Within r²SCAN, an In atom (bonded to 5 O at 2.12 to 2.18 Å) (the lower in coupling of 2 such) in amorphous form of In$_2$O$_3$ (quenched structure 7, no defects) (remark: such values missed their lab check, which had only other elements; a learned potential made the glass) is found to have a ¹¹⁵In C_Q of 247 MHz and an electric-field-gradient (EFG) asymmetry η of 0.44.

Within one-shot HSE06 on r2SCAN+rVV10 orbitals and geometries, an M-phase (P21/c) ZrO$_2$ ($\bar{1}$11) film with 6 layers of metal ions and vacuum on both sides (Dy-doped at the slab center, 2 Dy on Zr sites and 1 oxygen vacancy per 44 Å², unpassivated) (remark: not checked against measurements; the k-mesh can miss a band edge; 4f levels left out) is found to have an ionisation potential referenced to the higher of the two faces' vacuum levels of 7.61 eV, an ionisation potential referenced to the lower of the two faces' vacuum levels of 7.22 eV, an electron affinity referenced to the higher of the slab's two vacuum levels of 2.89 eV, an electron affinity relative to the lower of the film's two vacuum levels of 2.50 eV and a theoretical bandgap energy (counting any surface states) of 4.72 eV.

an extra W atom in amorphous Al3O3N (charge 0, mean over cells' lowest sites) was studied in r²SCAN (remark: this method missed its lab check; a learned potential made the glass), where its nearest-neighbor distance of W equals 2.04 Å.

A Ga atom (bonded to 6 O at 1.91 to 2.08 Å) in amorphous In-Ga-O with In:Ga = 2:1 (quenched structure 5, no defects) was studied in HSE06 on r2SCAN geometries (remark: such values missed their lab check; a learned potential made the glass), where its ⁷¹Ga QCC (C_Q) equals 12.7 MHz.

Within HSE06-D3(BJ)//r2SCAN+rVV10 with a ωB97M-V cluster correction, the etch step (*Si)GeCl3 + *Si-Cl → *Si-*Si + GeCl4(g), where the two that stay were already bonded before the step (GeCl4 leaving, with a neighbour's Cl; once the site has reacted with 2 HCl) on Cl-covered Si$_{0.5}$Ge$_{0.5}$(100) surface (2×1, 1 Cl on each dimer atom) (Ge site with initial Ge-Cl bond lengths of 2.15, 2.16 and 2.16 Å and Ge-Si of 2.45 Å, cleavage of the 2.45 Å bond, 1.22 nm² surface cell) (remark: r2SCAN+rVV10 missed its lab check on barriers; a higher saddle may lie on the way; includes the strain of a crowded layer; one random arrangement of the alloy; the saddle covers only part of the step) is found to have an overall activation energy (maximum energy rise from any state to any later state, desorption included) of 1.86 eV.

Tungsten substituting for gallium in β-Ga$_2$O$_3$ (on the octahedral Ga site, q = +2, 1 unpaired e⁻) was studied in r²SCAN, where its W–O distance (5th to 6th nearest O atoms) equals 2.08 Å and its W–O stretching force constant for the 5th to 6th nearest O atoms equals 5.3 eV/Å².

The etch step (*Ge)SiH3 + H2O(g) → *GeH + SiH3(OH)(g) (H2O breaking the last Si-Ge back bond) on hydrogen-terminated germanium (111) with one Ge-H bond per top-layer atom (cell area 1.25 nm²) was studied in transition-state theory on rev-vdW-DF2//r2SCAN+rVV10 (remark: r2SCAN+rVV10 missed its lab check on barriers), where its log₁₀[r(1 Torr, 25 °C)/s⁻¹] for reaction from the gas phase (r per free site) equals -15.6, its log₁₀[r(1 Torr, 250 °C)/s⁻¹] for reaction from the gas phase (r per free site) equals -8.4 and its log₁₀[r(1 Torr, 600 °C)/s⁻¹] for reaction from the gas phase (r per free site) equals -4.5.

Within PBEsol on rescaled r2SCAN geometries, interstitial Ar in TiAlN2 (I41/amd) (Ar takes a site of N and pushes that atom out, under 1 bar of Ar, if no compound forms) (remark: not checked against measurements; the small cell strains the interstitial, raising its energy) is found to have a base-10 logarithm of the solid solubility of argon at 100 °C in atoms per matrix atom of -186.5, a base-10 logarithm of the solid solubility of argon at 400 °C in atoms per matrix atom of -106.6 and a base-10 logarithm of the solid solubility of argon at 800 °C in atoms per matrix atom of -69.5.

Within GGA-PBEsol, a single Mn adatom at a type-A step edge (square microfacet) of Cu(111) (remark: the same calculation in r2SCAN+rVV10 missed its lab check on barriers) is found to have a terrace hopping barrier, upper terrace of 0.034 eV, a step-edge diffusion barrier (hopping along the step's foot) of 0.279 eV, an activation energy for hopping down over the step edge, starting at the upper edge of 0.607 eV, an Ehrlich–Schwoebel barrier for hopping (step-descent saddle energy minus terrace saddle energy) of 0.598 eV, a step-descent barrier by exchange, from the upper step edge of 0.372 eV and an additional step-edge barrier for exchange descent, taken as descent saddle energy minus terrace saddle energy of 0.363 eV.

Within HSE, rhodium substituting for zinc in OZn (global-minimum configuration found for each charge state) (remark: not checked against measurements) is found to have a relaxation volume for q = +2, E$_F$ at the VBM of 10.3 Å^3, a trace of the relaxation volume tensor for q = +2, E$_F$ at the CBM of 15.5 Å^3, a strain derivative of the defect formation energy, dE_f/dε, for biaxial tension in the (001) plane, q = +2, E$_F$ at the VBM of -177 meV/%, a lowest slope of formation energy vs. tensile strain among defect orientations, uniaxial stress along [100], charge +2, Fermi level at the valence band maximum of -89 meV/% and a max. dE_f/dε over orientations (uniaxial stress ∥ [100], tensile ε > 0, q = +2, E$_F$ = E$_{VBM}$) of -31 meV/%.

gaseous CuO (name: copper monoxide) was studied in ωB97M-V//ωB97X-D3(BJ) (remark: unsure, as CCSD(T) disagrees), where its EA_adiab equals 1.38 eV.

Copper substituting for aluminum in ordered In$_{0.5}$Al$_{0.5}$P (P$\bar{4}$m2) was studied in HSE, where its Cu–P nearest-neighbour bond length for charge 0 equals 2.30 Å, its distance of the Cu atom from the lattice site, charge 0 equals 0.09 Å, its Cu–P nearest-neighbour bond length for charge -1 equals 2.34 Å, its distance of the Cu atom from the lattice site, charge -1 equals 0.01 Å, its Cu–P nearest-neighbour bond length for charge -2 equals 2.33 Å and its distance of the Cu atom from the lattice site, charge -2 equals 0.00 Å.

Within rev-vdW-DF2, CH4 adsorbed on bare tetragonal W2N(001), of the β-Mo2N type (coverage 0.68 per nm², intact) (remark: the same calculation in r2SCAN+rVV10 missed its lab check; the surface is metastable, as it has a lower form) is found to have an E$_{ads}$ (negative for stable adsorption) of -0.19 eV.

Within PBE0-D3(BJ)//ωB97X-D3(BJ), the reaction of RuCl₄ with HI to form RuCl₃I and HCl in the gas phase (remark: the same calculation in ωB97M-V missed its lab check on transition metals' reaction enthalpies; a ground state's spin is unsure) is found to have an enthalpy change of the reaction at 298 K of -41.7 kJ/mol.

the gas-phase dipolar dissociation e⁻ + LaCl$_3$(CO) → LaCl$_3$⁻ + CO⁺ + e⁻ was studied in ωB97M-V//ωB97X-D3(BJ) (remark: not checked against measurements), where its reaction threshold energy from thermochemistry at 0 K equals 13.32 eV.

Within HSE06 on r2SCAN geometries, a metal with a share of the trapped electrons at interstitial H (charge -1; with two electrons trapped on metals) in amorphous Ga-Zn-O with Ga:Zn = 1:2 (remark: such values missed their lab check; a learned potential made the glass; some sites may ionize in a larger cell; most sites include a lasting rearrangement of the glass; most sites are probably less stable than at charge +1) is found to have a mean absolute ⁶⁷Zn quadrupolar coupling constant C_Q over 38 sites where that atom is Zn of 27.1 MHz, a smallest absolute ⁶⁷Zn quadrupole coupling constant C_Q among 38 sites occupied by Zn of 13.7 MHz, a 38-site maximum of the magnitude of C_Q = eQV_zz/h for Zn-67 where the atom in question is Zn of 49.1 MHz, a 1σ spread in the magnitude of C_Q(⁶⁷Zn) across 38 Zn sites of 9.0 MHz, an average absolute quadrupolar coupling constant C_Q of Zn-67, 7 sites bonded to 2 O of 42.7 MHz and an average absolute quadrupolar coupling constant C_Q of Zn-67, 30 sites bonded to 3 O of 23.8 MHz.

Within r²SCAN, oxygen-doped 4H-SiC (P6_3mc) containing 1.3×10²¹ cm⁻³ of substitutional O_Si (2.78% of that sublattice) (periodic array of neutral dopants, hexagonal site beside 4 C, at the undoped r2SCAN lattice, site symmetry m, no SOC) (remark: not checked against measurements; another form is close in energy, and other methods may prefer it) is found to have an O contribution to the conduction band minimum of 1.5 % and a minority-spin CBM minus majority-spin CBM of 0.031 eV.

Within a mean-field microkinetic model on RPBE//rev-vdW-DF2 (worse than guessing on published processes), thermal ALD of Pt on Pt(111) from Pt(CH2CHCH2)2, then NH3 (doses: 10 Pa for 2 s then 100 Pa for 10 s, with 5 s purges) (remark: this model missed its lab check; the precursor already loosens a ligand as it lands; the model has no sink for the precursor's carbon, so any that stays limits growth; unlimited, CVD-like growth from an endless supply of gas, with solid C favoured) is found to have a net growth per cycle (GPC) of Pt at 200 °C of 0.28 atoms/nm², a net growth per cycle (GPC) of Pt at 300 °C of 5.4 atoms/nm² and a net growth per cycle (GPC) of Pt at 400 °C of 5.5 atoms/nm².

Within r2SCAN+rVV10, one Cl atom on free-standing monolayer h-BN with a four-atom hole (one N and its three neighbours) whose 6 rim atoms each carry one H (remark: r2SCAN+rVV10 missed the one such barrier measured; the atom probably desorbs more easily than it passes) is found to have an activation barrier for migration from the landing site through the 2D layer of 1.25 eV.

A pair made of a hydrogen interstitial defect and oxygen substituting for selenium in 2H-Se$_2$W (2H polytype, at the measured lattice, charge +1, C3v symmetry, local vibrational mode: the 2nd highest of 4, a bend or wag of H across its bond to O, 2-fold degenerate) was studied in HSE, where its ω$_{harm}$ equals 816 1/cm.

Within r2SCAN + T-matrix and Boltzmann transport, cerium substituting for gallium in GaN (charge state +1, free-carrier scattering neglected, directionally averaged) (remark: this method missed its lab check on dopants that give free carriers; the defect's scattering is probably a little low) is found to have a defect concentration giving Δκ$_L$/κ$_L$,0 = −10% at 300 K of 2e+18 cm^-3 and a defect concentration giving Δκ$_L$/κ$_L$,0 = −50% at 300 K of 4.8e+19 cm^-3.

Iridium substituting for silicon in Ni$_2$Si (Pnma) was studied in r²SCAN, where its Ir Bader charge equals -0.63 e, its Ir magnetic moment equals 0 μ_B, its relaxation volume ΔV$_{rel}$ equals 6.5 Å^3, its minimum Ir-Ni distance equals 2.43 Å and its minimum Ir-Si distance equals 2.57 Å.

Within r2SCAN + a Boltzmann size-effect model, GaPtSc (Pnma) (single-crystalline, (011) top surface, I ∥ [100], specularity parameter p = 0 at all surfaces) (remark: not checked against measurements; its bulk resistivity comes from a calculation that missed its lab check) is found to have a square-wire resistivity at 295 K and 5 nm linewidth of 34.5 μΩ-cm, a square-wire resistivity at 295 K and 10 nm linewidth of 28.2 μΩ-cm and a square-wire resistivity at 295 K and 20 nm linewidth of 25.0 μΩ-cm.

Al on Si's site next to Ge on Si's site in 4H-SiC (P63mc) (on the hexagonal site of Si and the hexagonal site of Si, net spin 1 μB at charge 0 and 0 μB at charge -1) was studied in DD-r2SCAN (remark: the pair isn't bound at some charges; such values missed their lab check), where its emission bandwidth at 0 K for electron capture by a center of charge 0 equals 0.34 eV.

A pair made of a hydrogen interstitial defect and cadmium substituting for gallium in GaP (charge -1, spin 1/2, about C3v symmetry, nucleus: P with 3 Ga at 2.32 to 2.33 Å and 1 Cd at 2.50 Å, 5.6 Å from the atom with the most spin, mean of 3 alike) was studied in PBEsol on HSE06 geometries (remark: this charge is never the stable one; the isotropic part lacks core polarization; in a test radical the isotropic part was over 25% off the all-electron value), where its isotropic ³¹P hyperfine coupling constant equals 41.7 MHz and its anisotropic part of the ³¹P hyperfine tensor, (A∥ − a$_{iso}$)/2 equals 4.57 MHz.

a V_O–N complex near the a-HfO$_2$/1L-WS$_2$ interface (within non-crystalline HfO$_2$, 1.1 Å from interface no. 1) was studied in TASK (remark: one site in one model; one charge is only metastable; the defect moves or rebonds away from this site; the same calculation in HSE06 missed its lab check), where its thermodynamic charge transition level ε(+3/+1) relative to the valence band maximum of monolayer WS$_2$ equals -0.12 eV and its thermodynamic charge transition level ε(+2/+1) relative to the valence band maximum of monolayer WS$_2$ equals -0.31 eV.

Within HSE, a pair made of a lithium interstitial defect and magnesium substituting for silicon in α-quartz O$_2$Si (total magnetization (μB): 1 for q = +2, 2 for q = +1, metastable minimum for q = +1) (remark: it has rearranged away from the named sites; the same atoms are lower as another defect) is found to have a charge-state transition level (+/2+) referenced to the VBM of 0.86 eV and a charge-state transition level (+/2+) under the CBM of 6.96 eV.

interstitial O near the amorphous Al$_2$O$_3$/β-Ga$_2$O$_3$($\bar{2}$01) interface (interface 1, depth 3.1 Å into a-Al$_2$O$_3$, CN(Al) = 2 and CN(O) = 1 for charge +2, CN(Al) = 3 for charge -2) was studied in HSE (remark: one site in one model; its depth differs with its charge; this method missed its lab check), where its (+2/+1) CTL referenced to the VBM of β-Ga$_2$O$_3$ equals 1.07 eV, its transition level below conduction band of β-Ga2O3 (+2/+1) equals 3.12 eV, its +2/+1 trap level above the valence band edge of amorphous Al$_2$O$_3$ equals 0.39 eV, its depth of the (+2/+1) defect level below the conduction band edge of amorphous Al$_2$O$_3$ equals 5.04 eV, its (+1/0) CTL referenced to the VBM of β-Ga$_2$O$_3$ equals 2.18 eV and its transition level below conduction band of β-Ga2O3 (+1/0) equals 2.02 eV.

Within LAK on r2SCAN geometries, a Zn atom (neighbours O at 1.93, 1.96, 1.97 and 2.05 Å; nearest metal Zn at 3.08 Å; 2.43 Å from the defect) at interstitial H (charge +1; as a hydroxyl; nearest metals Zn at 2.4 Å, Zn at 2.5 Å, Zn at 2.6 Å, Zn at 2.7 Å and In at 2.7 Å) in amorphous In-Zn oxide (In:Zn = 1:2) (remark: such values missed their lab check; a learned potential made the glass) is found to have a nuclear quadrupole coupling constant C_Q of ⁶⁷Zn of 15.1 MHz and an electric-field-gradient (EFG) asymmetry η of 0.34.

The ligand transfer F* + SiCl3(CH3) → Cl* + SiFCl2(CH3), which hands Cl to a top Mg atom (originally bonded to 5 F) on MgF$_2$(110) (1.58 nm² supercell) was studied in rev-vdW-DF2//r2SCAN+rVV10 (remark: not checked against measurements; the ligand ends on another atom), where its overall reaction energy, separated reactants to separated products equals -0.05 eV and its E$_{des}$(product) equals 0.37 eV.

Within r²SCAN, an In atom (bonded to 5 O at 2.04 to 2.30 Å) in amorphous In-Ga-O with In:Ga = 3:1 (quenched structure 6, no defects) (remark: such values missed their lab check, which had only other elements; a learned potential made the glass) is found to have a ¹¹⁵In C_Q of -183 MHz and an electric-field-gradient (EFG) asymmetry η of 0.40.

A pair made of tin substituting for gallium and selenium substituting for arsenic in AsGa (q = 0) was studied in r²SCAN, where its average net Bader charge of 3 gallium atoms at a distance of 2.8 Å from the defect centre equals 0.72 e, its average net Bader charge of 3 arsenic atoms at a distance of 3.8 Å from the defect centre equals -0.70 e, its average net Bader charge of 2 arsenic atoms at a distance of 4.0 Å from the defect centre equals -0.66 e, its average net Bader charge of 3 arsenic atoms at a distance of 4.4 Å from the defect centre equals -0.63 e, its average net Bader charge of 3 gallium atoms at a distance of 5.0 Å from the defect centre equals 0.67 e and its average net Bader charge of 2 gallium atoms at a distance of 5.9 Å from the defect centre equals 0.67 e.